Computed values

Within DD-r²SCANH, Li<sub>6</sub>OF<sub>4</sub> (space group R-3m) is found to have a calculated band gap of 9.75 eV.

Within r²SCAN+U, Mg2FeWO6 (space group P1) is found to have a magnetic moment of 0.40 μB/atom.

BaLu<sub>2</sub>O<sub>4</sub> (space group P2/c) was studied in r2SCAN meta-GGA, where its ρ<sub>calc</sub> equals 7.50 g/cm³ and its cohesive energy equals 6.66 eV atom⁻¹.

Within r2SCAN meta-GGA, CrTiS<sub>2</sub> (space group P2<sub>1</sub>/m) is found to have a mean Li half-cell voltage on discharge to 0.05 V of 0.99 V, a capacity for lithium uptake on discharge to 0.05 V of 654 mAh/g and a volume expansion on discharge to 0.05 V vs. Li metal of 96 %.

Within r²SCAN+rVV10, TlAgCdSe<sub>2</sub> (space group P2<sub>1</sub>/c) is found to have a magnetic moment of 0.00 μB/atom.

As measured, MnSi (P213) has a saturation moment per atom of 0.2 μB (magnetization measurement). B20 MnSi (space group P2<sub>1</sub>3) was studied in DFT (PBE), where its magnetic moment equals 0.49 μB/atom.

SrB2O4 (space group P21/c) was studied in GW (G0W0@r²SCAN), where its calculated band gap equals 9.48 eV.

Within r²SCAN+U, FeTaCl<sub>2</sub>F<sub>6</sub> (space group P4/m) is found to have a maximum magnetic moment on an individual atom of 4.00 Bohr magnetons, a magnetisation μ<sub>0M</sub> of 0.00 T and an energy change from FM to the most stable non-FM ordering of -2.7 meV per magnetic atom.

BaMnFe3O7 (space group P21/c) was studied in r²SCAN+U, where its ρ<sub>calc</sub> equals 4.89 g/cm³.

Within r2SCAN meta-GGA, Rb2KTlF6 (space group Fm-3m) is found to have a mean atomic volume of 20.0 A^3/atom.

PdPS (space group Pbcn) was studied in DD-r²SCANH with spin-orbit coupling, where its DD-r²SCANH direct–fundamental gap difference E<sub>g</sub>,dir − E<sub>g</sub> equals 0.17 eV.

Within r2SCAN meta-GGA, Lu<sub>2</sub>BiGaO<sub>6</sub> (space group Cmc2<sub>1</sub>) is found to have an E<sub>f</sub> of -2.74 eV atom⁻¹.

Within DFT (PBEsol), MoFe3 (space group P63/mmc) is found to have a ρ<sub>calc</sub> of 9.78 g/cm³ and a DOS at the Fermi level of 1.12 per eV per atom.

Within DFT (PBEsol), IrReO<sub>4</sub> (space group Cmmm) is found to have a mean atomic volume of 10.7 A^3/atom.

Within the learned potential PET-OMATPES, at its own relaxed structure and not DFT's, Cs<sub>2</sub>Mn<sub>2</sub>Si<sub>2</sub>O<sub>7</sub> (space group R-3m) is found to have an equilibrium volume predicted by a machine-learned interatomic potential of 20.03 A^3/atom, a MLIP formation energy (MLIP-relaxed structures) of -2.402 eV atom⁻¹ and a ΔE<sub>MLIP</sub> vs. competing phases (all phases MLIP-relaxed) of 67 meV/atom.

Within r2SCAN meta-GGA, triclinic CsAlGe3O8 (space group No. 2) is found to have a mean atomic volume of 13.8 A^3/atom.

Within DFT (PBE), GdAu<sub>4</sub>Si<sub>2</sub> (space group Cmmm) is found to have a ρ<sub>calc</sub> of 12.68 g/cm³, a formation energy with respect to competing phases of -49 meV/atom, a cohesive energy of 4.04 eV atom⁻¹ and a DOS at the Fermi level of 0.35 per eV per atom.

NiRuGa2 (space group Fm-3m) was studied in DFT (PBE), where its mean atomic volume equals 13.2 A^3/atom.

Li<sub>3</sub>AlP<sub>2</sub> (space group Ibam) was studied in r2SCAN meta-GGA, where its E<sub>f</sub> equals -0.79 eV atom⁻¹.

NH4HPI3 (space group P-1) was studied in r²SCAN+D4, where its ρ<sub>calc</sub> equals 3.27 g/cm³.

Within r²SCAN+rVV10, NaTlI<sub>2</sub> (space group I4/mcm) is found to have a ρ<sub>calc</sub> of 5.65 g/cm³, a formation energy with respect to competing phases of 48 meV/atom and a cohesive energy of 2.65 eV atom⁻¹.

Mg2Cu2BeSi (space group Ama2) was studied in r2SCAN meta-GGA, where its ρ<sub>calc</sub> equals 4.39 g/cm³, its cohesive energy equals 3.45 eV atom⁻¹ and its DOS at the Fermi level equals 0.134 per eV per atom.

Within r²SCAN+rVV10, ZnBrCl (space group Pmm2) is found to have a ρ<sub>calc</sub> of 3.85 g/cm³, a formation energy with respect to competing phases of 8 meV/atom and a cohesive energy of 2.70 eV atom⁻¹.

Within r²SCAN+U fit to orders, Ba<sub>2</sub>Fe<sub>2</sub>O<sub>5</sub> (space group Pmma) (transition: Néel) is found to have a paramagnetic Curie temperature θ<sub>p</sub> by total-energy mapping of magnetic orders of -1131 K, a magnon bandwidth from energy mapping of 125 meV and a magnon speed from a fit to the energies of magnetic configurations of 40.7 km s⁻¹.

Ni<sub>6</sub>Si<sub>2</sub>B (space group P-62m) was studied in r2SCAN meta-GGA, where its calculated band gap equals 0.00 eV.

Pb<sub>2</sub>ZnF<sub>6</sub> (space group P2<sub>1</sub>/c) was studied in HSE06 hybrid DFT, where its calculated E<sub>g</sub> (direct) equals 6.21 eV.

Within r²SCAN+rVV10, Sr2FeAs2 (space group Ibam) is found to have a mean atomic volume of 26.2 A^3/atom.

Within r²SCAN+rVV10, FeSbO<sub>4</sub> (space group I4<sub>1</sub>md) is found to have a magnetic moment of 0.00 μB/atom.

Li<sub>3</sub>Fe<sub>6</sub>Ge<sub>4</sub> (space group P6/mmm) was studied in r2SCAN meta-GGA, where its mean atomic volume equals 14.0 A^3/atom.

Within r2SCAN meta-GGA, PaURh<sub>2</sub> (space group F-43m) is found to have a mean atomic volume of 17.7 A^3/atom.

Within r2SCAN meta-GGA, Ca<sub>2</sub>Ir<sub>2</sub>Si (space group C2/c) is found to have a ρ<sub>calc</sub> of 8.12 g/cm³, a formation energy with respect to competing phases of -88 meV/atom and a DOS at the Fermi level of 0.23 per eV per atom.

CeScPaO6 (space group Imm2) was studied in r²SCAN+U, where its shear modulus μ equals 77 GPa and its Young's modulus of elasticity equals 206 GPa.